AlAuBr3Cl, Se_Br center (site 2 of 3) in a sheet, 1 in 18 | r2SCAN (remark: doubtful) | ionisation energy: 7.0 eV
As (space group P-3m1), sheet, 1 layer | HSE06+D3(BJ) | ionisation energy: 5.9 eV
CdMn2Br6, sheet | LDA | ionisation energy: 6.5 eV
BeP2 (space group P41212), (001) surface, 12.7 Å film | PBEsol | ionisation energy: 5.4 eV
CdMgSSe (space group Cm), (010) surface plane, 4.2 Å film | HSE06 | ionisation energy: 6.9 eV
GaIn3N5Sc (space group Imm2), (100) surface plane, 6.9 Å film | PBEsol (remark: doubtful: the cells may differ in a second way, such as a distortion that only some of them made, so their differences needn't come from the stated change) | ionisation energy: 5.0 eV
F3InMn (space group Ama2), (010) surface plane, 13.5 Å film | PBEsol (remark: not the ground state) | ionisation energy: 4.4 eV
LaRhPF (space group P4/nmm), (100) surface, 9.7 Å film | PBEsol | ionisation energy: 3.8 eV
AcNaTe2 (space group R-3m), (11-20) surface plane, 7.1 Å film | r2SCAN | ionisation energy: 4.2 eV
thorium nitride iodide (space group P4/nmm), 2D form, 1 layer | HSE06+D3(BJ) | ionisation energy: 6.6 eV
ordered Ge0.5Si0.5O2 (space group P-421m), (001) surface plane, 5.6 Å film | r2SCAN | ionisation energy: 8.4 eV
AuLaS2 (space group C2/m), (010) surface plane, 9.2 Å film | r2SCAN | ionisation energy: 5.4 eV
CsRb4F5 (space group C2/m), (100) surface, 5.8 Å film | r2SCAN | ionisation energy: 5.2 eV
RhPSe (space group P213), (110) surface, 8.2 Å film | r2SCAN | ionisation energy: 4.7 eV
Cd3S2Se (space group Fdd2), (010) surface, 6.3 Å film | r2SCAN | ionisation energy: 6.1 eV
KCuO2 (space group Cmcm), (100) surface, 11.2 Å film | PBEsol | ionisation energy: 3.8 eV
IORb3 (space group P63/mmc), (11-20) surface plane, 11.6 Å film | HSE06 | ionisation energy: 2.4 eV
AgAuBr4Cl2Cs2 (space group I4/mmm), (100) surface plane, 11.3 Å film | HSE06 | ionisation energy: 6.9 eV
Ba5Sb4 (space group Cmce), (001) surface plane, 13.5 Å film | HSE06 | ionisation energy: 2.8 eV
ordered CaSe0.8Te0.2 (space group I4/m), (001) surface plane, 6.0 Å film | PBEsol+D3 | ionisation energy: 4.8 eV
NdSe2Tl (space group R-3m), (11-20) surface plane, 4.2 Å film | PBEsol (remark: not the ground state) | ionisation energy: 4.4 eV
barium copper sulfide fluoride, thin film exposing the (100) face, about 8 Å thick, with Cl for the outermost F | HLE17 | ionisation energy: 6.0 eV
Mo4S5Se2Te, neutral Te_Se center (site 2 of 2) in a sheet, 36-atom cell | r²SCAN+rVV10 (remark: doubtful) | ionisation energy: 5.4 eV
RhS3Sb, Ir_Rh center in a sheet, 1 in 8 | r²SCAN+rVV10 | ionisation energy: 5.2 eV
La2MgMnO6 (space group R-3), (11-20) surface plane, 8.2 Å film | r2SCAN | ionisation energy: 6.0 eV
ordered In0.875Ga0.125Se (space group R3m), 2D form, 1 layer | vdW-DF | ionisation energy: 6.0 eV
Mg5SSe4 (space group Immm), (010) surface, 10.8 Å film | HSE06 | ionisation energy: 5.8 eV
Ba2Ag2S2Se (space group C2/m), (001) surface, 5.9 Å film | HLE16 | ionisation energy: 5.4 eV
Cd4SSe4Zn (space group R3m), (11-20) surface plane, 6.3 Å film | HISS | ionisation energy: 6.5 eV
ordered Mg0.5Hg0.5Se (space group Cm), (010) surface plane, 4.3 Å film | r2SCAN | ionisation energy: 6.1 eV
HfPt2S6 (space group R-3), 2D form, 2 layers | r²SCAN+D3(BJ) | ionisation energy: 6.4 eV
CsLiCd3O4 (space group Cm), (010) surface, 3.7 Å film | r2SCAN | ionisation energy: 3.4 eV